{"compound": "ZrTiPd2Cu2Al2", "space_group": "P-4m2", "system": "+1.5% uniaxial strain along [001]", "method": "SevenNet-l3i5 (machine-learned potential)", "mean atomic volume [Å3/atom]": 15.3}
{"compound": "rhombohedral Pb3CdSnTe5 (lead cadmium tin telluride)", "space_group": "R3m, no. 160", "system": "+0.8% (0001) biaxial strain", "method": "GGA-PBEsol", "mean atomic volume [Å3/atom]": 31.8}
{"compound": "monoclinic HgPbZnCdS4", "space_group": "Cm, no. 8", "method": "HSE", "mean atomic volume [Å3/atom]": 25.7}
{"compound": "tetragonal Cs2LuInI6 (cesium lutetium indium iodide)", "space_group": "I4/mmm, no. 139", "method": "SevenNet-l3i5+D3(BJ) (machine-learned potential)", "mean atomic volume [Å3/atom]": 48.6}
{"compound": "MnPtPdAl", "space_group": "F-43m", "system": "at 4 GPa", "method": "GGA-PBEsol", "mean atomic volume [Å3/atom]": 14.0}
{"compound": "monoclinic SnZnO2 (tin zinc oxide)", "space_group": "P21/m, no. 11", "method": "rev-vdW-DF2", "mean atomic volume [Å3/atom]": 15.4}
{"compound": "MgNi2O3", "space_group": "Immm", "method": "GGA-PBEsol", "remark": "not the ground state", "mean atomic volume [Å3/atom]": 9.0}
{"compound": "cubic Ti2MoRh intermetallic", "space_group": "Fm-3m, no. 225", "method": "GGA-PBEsol", "mean atomic volume [Å3/atom]": 14.7}
{"compound": "Ba2CoOsO6", "space_group": "Fm-3m", "method": "GGA-PBEsol", "mean atomic volume [Å3/atom]": 12.7}
{"compound": "tetragonal Hf8NiAg3 intermetallic", "space_group": "P4/mmm, no. 123", "method": "r²SCAN", "mean atomic volume [Å3/atom]": 19.7}
{"compound": "MgScNO", "space_group": "Pbcm", "system": "at 6 GPa", "method": "GGA-PBEsol", "mean atomic volume [Å3/atom]": 11.8}
{"compound": "Cu8AgAu", "space_group": "P2/m", "method": "GGA-PBEsol", "mean atomic volume [Å3/atom]": 12.7}